Computed values

RbKSc2S4 (rubidium potassium scandium sulfide) (P-6m2), Ca incorporated on the Sc sublattice (Ca_Sc), 1 in 8 by HSE06 (remark: doubtful: a missing or small moment may come from starting with too little spin, or none) -> cell spin magnetic moment 0.000 Bohr magnetons, maximum spin magnetic moment on a single atom 0.000 Bohr magnetons
CdZn7S6Se2 (P1), neutral Zn vacancy (site 5 of 7), 32-atom cell by r2SCAN+D3(BJ)-ATM -> cell spin magnetic moment 1.944 Bohr magnetons, maximum spin magnetic moment on a single atom 0.328 Bohr magnetons
thortveitite-type In2Ge2O7 (C2/m), Ru substituting for In, 1 in 6 by r2SCAN+D3(BJ) -> cell spin magnetic moment 1 Bohr magnetons, maximum spin magnetic moment on a single atom 0.719 Bohr magnetons
Ga6Al2As7Sb (Pmm2), neutral vacant As site (Vac_As) (site 2 of 4), 32-atom cell by LDA (remark: doubtful) -> cell spin magnetic moment 0.000 Bohr magnetons, maximum spin magnetic moment on a single atom 0.000 Bohr magnetons
2H-YCuO2 (P63/mmc), Ta substituting for Y, 12.5% Ta by r2SCAN (remark: doubtful) -> cell spin magnetic moment 0.188 Bohr magnetons, maximum spin magnetic moment on a single atom 0.376 Bohr magnetons
lanarkite-type Pb2MoO5, F incorporated on the O sublattice (F_O) (site 3 of 4), 1 in 20 by LDA -> cell spin magnetic moment 1 Bohr magnetons
Li5ReO6 (lithium rhenium oxide) (C2/m), Cd incorporated on the Li sublattice (Cd_Li) (site 1 of 3), 1 in 20 by r2SCAN+rVV10 -> cell spin magnetic moment 1 Bohr magnetons, maximum spin magnetic moment on a single atom 0.247 Bohr magnetons
MoBr4 (molybdenum bromide) (C2/m), neutral vacant Br site (Vac_Br) (site 1 of 3), 30-atom cell by rVV10 (remark: doubtful: the moment doesn't fit the electron count, so bands are partly filled on this k-mesh) -> cell spin magnetic moment 6.398 Bohr magnetons, maximum spin magnetic moment on a single atom 1.568 Bohr magnetons
Hf3PtSe8 (hafnium platinum selenide) (C2/m), neutral vacant Se site (Vac_Se) (site 3 of 4), 36-atom cell by rVV10 (remark: doubtful) -> cell spin magnetic moment 0.222 Bohr magnetons, maximum spin magnetic moment on a single atom 0.074 Bohr magnetons
Mg2ZnSSe2 (Cmc2_1), Cu incorporated on the Zn sublattice (Cu_Zn), 1 in 8 by r2SCAN -> cell spin magnetic moment 1 Bohr magnetons, maximum spin magnetic moment on a single atom 0.429 Bohr magnetons
VP2O7 (P1), neutral vacant O site (Va_O) (site 1 of 4), 40-atom cell by r2SCAN+D3(BJ)-ATM -> cell spin magnetic moment 6 Bohr magnetons, maximum spin magnetic moment on a single atom 1.556 Bohr magnetons
beta-TaNO (P2_1/c), Cr incorporated on the Ta sublattice (Cr_Ta), 1 in 8 by r2SCAN -> cell spin magnetic moment 1 Bohr magnetons, maximum spin magnetic moment on a single atom 1.299 Bohr magnetons